Computed values

clean Ru(0001) surface, reaction [C5HF6O2]* + HfCl4 → Cl* + [C5HF6O2]HfCl3* at a full inhibitor layer of hexafluoroacetylacetone (enol) (bound by Hhfac → C5HO2F6* + ½ H2; 2.5 per nm²), 1.57 nm² periodic slab model / r²SCAN+rVV10 (remark: not checked against measurements) / reaction energy (from the separated reactants to the adsorbed products) -0.53 eV
surface reaction SiH3OC(CH3)(CHC(CH3)(O))_ads → acac_ads + SiH3_ads on Mo(111), acac: acetylacetonate / RPBE//rev-vdW-DF2 (remark: not checked against measurements; a lower, chelated state may have been missed) / reaction energy (each species adsorbed separately) -1.76 eV